DFT results

crystal, space group, system, method, remark, result
Ta₇In, Cmmm, external pressure of 9 GPa, HSE06, -, theoretical energy gap 0.0 eV
Pt₂AlSi, P2₁/m, -, MACE-MPA-0 (machine-learned potential), -, ΔE_f -0.9 eV atom⁻¹
Cu₄Zn₅, I4/mmm, biaxially strained by -1% in the (001) plane, vdW-DF-C09, -, DOS within ~0.2 eV of E_F 0.212 states/eV per atom
PF3, Ama2, -, HSE06+D3, -, ρ 2.001 g/cm^3; mean nearest-neighbour (NN) spacing 1.576 Å; mean bond length between the P site and its 3 nearest neighbours 1.576 Å
ZrCuAl, Imma, -3% [010] uniaxial strain, r2SCAN, -, DOS within ~0.2 eV of E_F 1.108 states/eV per atom; total energy per atom referenced to zero strain 10.73 meV atom⁻¹; applied uniaxial stress (σ > 0 for tension) -7.112 GPa
TaPt₄S₆Se₄, P3m1, -, vdW-DF-cx, doubtful: it includes the strain energy of another functional's geometry, ΔE_f -0.5 eV atom⁻¹
Zr₄NbCN₄, R3m, biaxially strained by +3.6% in the (0001) plane, PBEsol, "doubtful: the k-mesh, or the interpolation on it, may be too coarse", DOS within ~0.2 eV of E_F 0.344 states/eV per atom
CsHgInCl₆, P312, -, PBEsol, -, ΔE_f -1.2 eV atom⁻¹
YScAu₂Cd₂, P4/mmm, -, SCAN, -, DOS within ~0.2 eV of E_F 0.428 states/eV per atom
Na₂ScPSe₂S₂, P2/m, -, LDA, -, hole conductivity effective mass (directional harmonic mean) 0.322 m0
MnPt3, P4/mmm, -, WC, not the ground state; doubtful, magnetocrystalline anisotropy energy (positive for an easy axis) 0.675 meV atom⁻¹; magneto-crystalline anisotropy energy (MAE) per volume (positive values favour an easy axis) 7.372 MJ/m³
Rb2SnPbAsBi, Pm, -, Hartree-Fock, doubtful, theoretical energy gap 4.0 eV